Simulation summary

ordered Ge0.1Si0.9 (R3m, no. 160), -3% (0001) biaxial strain | GFN1-xTB (tight binding) | strain energy Es: 23.68 meV per atom | mean biaxial stress (tension positive): -5.934 GPa
RuNiGe2 (P21), -3% biaxial strain in the (010) plane | AM05 (remark: doubtful) | density of states N(E) averaged over approximately EF ± 0.2 eV: 0.177 states/eV per atom